Calculated properties

compound & space group & case & method & remark & result \\
\hline
Sb occupying Si sites at the coincidence-lattice interface of B20-structured CoSi(001) against N-terminated TiN(111) & - & solute on the most compressed Si site, one per 1.15 nm², 6:15 cell match, 0° rotation, TiN strain 1.5% and -2.4% & r2SCAN & not checked against measurements; an idealized interface, with no sites tried inside the TiN; r2SCAN probably overstates its magnetism; may not be fully relaxed; the host has moments that may be an artifact; the interface was relaxed in a higher electronic state & E$_{seg}$ vs. substitutional solute in bulk CoSi (E$_{seg}$ < 0: segregation favored) -0.38 eV \\
β-Si$_3$N$_4$(0001) surface with 6.0 NH$_2$ and 6.0 NH groups per nm² & - & surface N atom (bonded to 2 H and Si, and to Cr of the adsorbate; donating an H bond to N; level with the adsorbate-free surface's top heavy atom) beside the adsorbed product of the step Cr(CO)6 → Cr(CO)5* + CO, θ = 0.67 nm⁻² & HSE06 ΔSCF on r2SCAN+rVV10 geometries & its lab check passed, but had no case like this; the product may have lower forms & N 1s core ionization energy (relative to the vacuum level of the surface with no adsorbate, calibrated using one experimental peak) 402.38 eV; N 1s CLS relative to the substrate component 1.95 eV \\
monoclinic ZrO$_2$ & - & Nb–N complex (Nb$_\text{Zr}$–N$_\text{O}$), charge +1, spin 1/2, on the O site with 3 Zr at a mean 2.09 Å, about C1 symmetry, nucleus: Zr with 6 O at 2.06 to 2.25 Å and 1 N at 2.19 Å, 2.19 Å from the atom with the most spin & HSE06 & hardly checked against measurements for such a metal; this charge is never the stable one; the isotropic part is numerically unsure by about 3 MHz; the isotropic part lacks core polarization & isotropic ⁹¹Zr HFCC 11.3 MHz \\
cubic Sc$_2$O$_3$ & Ia$\bar{3}$ & vacancy–N complex (V$_\text{Sc}$–N$_\text{O}$), charge 0, C1 symmetry, atom: the defect's N, with 1 O and 2 Sc as neighbours & r2SCAN & - & single-atom spring constant k$_{max}$ along the stiffest direction with all other atoms clamped 59.0 eV/Å²; intermediate principal value of the onsite force-constant tensor Φ$_{ii}$ (all other atoms clamped) 3.28 eV/Å²; on-site force constant along the softest direction (all other atoms fixed) 2.01 eV/Å² \\
Co on Mo's site beside a vacancy of Te in free-standing monolayer 2H-MoTe2 & - & - & HSE06 & a hybrid suits the metal reservoir poorly; a lower bound, as the guest's own compounds aren't counted; not checked against measurements & E$_f$(q = 0), Mo-rich, μ_Co = μ(hcp Co) 2.86 eV; E$_f$(q = 0), Te-rich, μ_Co = μ(hcp Co) 2.36 eV \\
gaseous AsMe2(NEtMe) & - & name: (ethylmethylamino)dimethylarsine & G0W0@ωB97X-D3(BJ)//ωB97X-D3(BJ) & - & IE of occupied level 13, numbered from the top with degenerate levels merged 15.8 eV; IE of occupied level 14, numbered from the top with degenerate levels merged 17.7 eV; IE of occupied level 15, numbered from the top with degenerate levels merged 19.7 eV \\
diamond cubic Si & Fd-3m & Rh on Si's site, charge -1, no free-carrier scattering, 1e20 defects/cm³ & r2SCAN + T-matrix and Boltzmann transport & this method missed its lab check on dopants that give free carriers; rough, as its electronic state depends on the k-points; its structure depends on the supercell's size & thermal conductivity (lattice part, 200 K) 60.2 W/mK; thermal conductivity (lattice part, 400 K) 38.8 W/mK; thermal conductivity (lattice part, 600 K) 29.6 W/mK \\
α-cristobalite SiO2(101) with 4.9 single silanols per nm² & - & Ta atom (bonded to 5 I, and to O of the surface) of intact adsorbed TaI5, coverage 0.61 per nm² & PBEsol ΔSCF on r2SCAN+rVV10 geometries & not checked against measurements; less sure for a transition metal in a compound & Ta 4f7/2 core-level shift with respect to Ta bound to 5 I atoms in gaseous TaI$_5$ -0.31 eV \\
a free-standing (101) film of 5 cation layers cut from tetragonal (P42/nmc) HfO2 & - & indexed on a 3.6 × 3.6 × 5.2 Å cell, with 1 HCl taken up on each face per 45 Å² cell & LDA on r2SCAN+rVV10 geometries & not checked against measurements; the bare film is only metastable & reaction energy per HCl taken up by the bare film (negative if exothermic) -2.275 eV \\
alpha-Al2O3 & R-3c & Ag on Al's site, net spin 2 μB at charge 0 and 1 μB at charge -1 & DD-r2SCAN & such values missed their lab check & E$_{em}$ for electron capture at q = 0 (vertical, if radiative) 5.09 eV; vertical absorption energy for exciting an electron from the defect at charge -1 to the conduction band 7.61 eV; vertical PL energy, valence band hole captured by the defect at q = -1 2.53 eV; vertical optical transition energy for hole ionization at q = 0 5.06 eV \\
amorphous gallium-zinc oxide (1:1 Ga:Zn) & - & O atom (bonded to 2 Ga and 1 Zn; 3.69 Å from the defect) at interstitial H (charge -1; as H on metal; nearest metals Zn at 1.6 Å, Ga at 1.8 Å, Zn at 2.4 Å, Ga at 3.0 Å and Zn at 3.1 Å) & LAK on r2SCAN geometries & such values missed their lab check; a learned potential made the glass; usually not the lowest form at this charge; the sign means little, as η is near 1 & nuclear quadrupole coupling constant C_Q of ¹⁷O 3.64 MHz \\
NiAl & Pm$\bar{3}$m & vanadium substituting for Ni & optB86b-vdW on r2SCAN geometries & not checked against measurements & dissolution energy of V with elemental bulk V and Ni as reference states 1.79 eV \\